First-principles data

Within DFT-r2SCAN, Ag2HgGeS4 [I-42m] is found to have a rms displacement at 298 K (S, c) of 0.133 Å and a rms displacement at 298 K (S, perpendicular to c) of 0.138 Å. RhTeCl [C2/m, monoclinic] was studied in r2SCAN+rVV10, where its rms displacement at 298 K (Rh, a) equals 0.105 Å, its rms displacement at 298 K (Rh, b) equals 0.080 Å, its rms displacement at 298 K (Rh, c) equals 0.077 Å, its rms displacement at 298 K (Te, a) equals 0.100 Å, its rms displacement at 298 K (Te, b) equals 0.085 Å and its rms displacement at 298 K (Te, c) equals 0.088 Å. Ba₂Gd(CO₃)₂F₃ [Pbcn, orthorhombic] was studied in DFT-r2SCAN, where its rms displacement at 298 K (C, a) equals 0.088 Å, its rms displacement at 298 K (C, b) equals 0.091 Å, its rms displacement at 298 K (C, c) equals 0.089 Å, its rms displacement at 298 K (O, a) equals 0.106 Å, its rms displacement at 298 K (O, b) equals 0.121 Å and its rms displacement at 298 K (O, c) equals 0.103 Å. LiBeP [P4/nmm, tetragonal] was studied in DFT-r2SCAN, where its rms displacement at 298 K (Li, c) equals 0.118 Å, its rms displacement at 298 K (Li, perpendicular to c) equals 0.144 Å, its rms displacement at 298 K (Be, c) equals 0.095 Å, its rms displacement at 298 K (Be, perpendicular to c) equals 0.091 Å, its rms displacement at 298 K (P, c) equals 0.078 Å and its rms displacement at 298 K (P, perpendicular to c) equals 0.078 Å. ordered Sr₀.₅Ca₀.₅AlSiN₃ [P1, triclinic] was studied in DFT-r2SCAN, where its rms displacement at 298 K (Al, a) equals 0.057 Å, its rms displacement at 298 K (Al, b) equals 0.059 Å, its rms displacement at 298 K (Al, c) equals 0.057 Å, its rms displacement at 298 K (Si, a) equals 0.052 Å, its rms displacement at 298 K (Si, b) equals 0.053 Å and its rms displacement at 298 K (Si, c) equals 0.055 Å. Within r2SCAN+rVV10, NaCdSb [Pnma, orthorhombic] is found to have a rms displacement at 298 K (Na, a) of 0.162 Å, a rms displacement at 298 K (Na, b) of 0.174 Å, a rms displacement at 298 K (Na, c) of 0.167 Å, a rms displacement at 298 K (Cd, a) of 0.155 Å, a rms displacement at 298 K (Cd, b) of 0.134 Å and a rms displacement at 298 K (Cd, c) of 0.133 Å. GeSb₄Te₆S [P3̄m1, trigonal] was studied in r2SCAN+rVV10, where its rms displacement at 298 K (Ge, c) equals 0.151 Å, its rms displacement at 298 K (Ge, perpendicular to c) equals 0.122 Å, its rms displacement at 298 K (Sb, c) equals 0.145 Å, its rms displacement at 298 K (Sb, perpendicular to c) equals 0.116 Å, its rms displacement at 298 K (Te, c) equals 0.118 Å and its rms displacement at 298 K (Te, perpendicular to c) equals 0.100 Å. Hf₃SnO₈ [P2, monoclinic] was studied in DFT-r2SCAN, where its rms displacement at 298 K (Hf, a) equals 0.058 Å, its rms displacement at 298 K (Hf, b) equals 0.061 Å, its rms displacement at 298 K (Hf, c) equals 0.058 Å, its rms displacement at 298 K (Sn, a) equals 0.056 Å, its rms displacement at 298 K (Sn, b) equals 0.058 Å and its rms displacement at 298 K (Sn, c) equals 0.055 Å.